MACE-MPA-0 (machine-learned potential) predicts that ZnCo3Ge2 (P6/mmm, no. 191) (remark: without LO-TO splitting) has a highest zone-center phonon frequency of 300 cm⁻¹.